Calculated properties

r2SCAN+rVV10 predicts that Ge$_{29}$Si$_{21}$Te$_{42}$Se$_{8}$ glass (remark: a learned potential made the glass) has a dens. of 4.653 g/cc, a Young's modulus of 27.6 GPa, an average coordination number of 3.02, a bond length averaged over all bonds of 2.547 Å and an energy of formation from the elements of 0.0265 eV per atom. r2SCAN+rVV10 gives amorphous Si58K24B18 oxide (remark: a learned potential made the glass) a dens. of 2.180 g/cc, a Young's modulus of 39.9 GPa, an average cation coordination number of 4.48, a bond length averaged over all bonds of 2.050 Å and an energy of formation from the elements of -2.80 eV per atom.